Calculated properties

crystal, space group, method, result
NiInZrTe3, P2_1/m, r2SCAN+rVV10, plasma frequency 1.85 eV; rms Fermi velocity 2.84 ×10⁵ m/s; resistivity times mean free path 42.8 ×10⁻¹⁶ Ω m²; lowest plasma frequency 1.13 eV; highest plasma frequency 2.72 eV; resistivity times mean free path along best axis 20.6 ×10⁻¹⁶ Ω m²
Nb5Ru6Sn, Immm, r2SCAN, nearest neighbours (Nb–Ru) 2.65 Å; nearest neighbours (Ru–Sn) 2.67 Å
Y8Se3S4, C2/m, r2SCAN, formation energy -2.00 eV per atom
Pb3P4O13, P-1, HSE06, theoretical least direct gap 5.53 eV; theoretical band gap with spin-orbit coupling 5.04 eV; theoretical least direct gap with spin-orbit coupling 5.10 eV
Zn8Al, I4/mmm, r2SCAN, width of hyperbolic range 0.00 eV; mean interband ε2 from 800 to 2500 nm 35
RbFeTc2O8, P-3m1, r2SCAN+U, magnetisation 0.17 T; spin polarisation at Fermi level -100 %
Ca2Ir2GaGe3, Cm, r2SCAN, formation energy -0.64 eV per atom
CrCoGe, P6_3/mmc, r2SCAN, permittivity at 633 nm (ε1) 2.2; permittivity at 633 nm (ε2) 15